compound, space group, system, theory, remark, DOS within ~0.4 eV of EF [states/eV per atom]
Ba2MnSe4, Fmmm, "ε_[100] = -3%, uniaxial", r2SCAN, "not the ground state; doubtful: the average over energy may be far from the value at the Fermi level itself, and can even change the other way", 0.645